Calculated properties

- CsCdAlP2 (C2/m, #12): HSE06 calculated Eg 1.75 eV
- Pd7In (I4/mmm, #139): r2SCAN atomic volume 15.5 A^3/atom
- NiSi2P3 (Imm2, #44), +3% uniaxial strain parallel to [001]: LDA calculated Eg 0.00 eV
- MgCrH6 (R-3, #148): PBEsol atomic volume 6.1 A^3/atom